zircon-type ZrSiO4, F_{O}–La_{Zr}, most favourable atomic arrangement for each defect charge; HSE06 (remark: not checked against measurements); change in formation energy at a hydrostatic volume change of -1.5% (charge 0) 362 meV; change in formation energy at a hydrostatic volume change of +1.5% (charge 0) -353 meV; change in formation energy at -2% biaxial strain in the (001) plane (charge 0) 620 meV; change in formation energy at +2% biaxial strain in the (001) plane (charge 0) -528 meV; change in formation energy at -1% strain under uniaxial stress along [100] in the most favourable orientation (charge 0) 129 meV; change in formation energy at +1% strain under uniaxial stress along [100] in the most favourable orientation (charge 0) -146 meV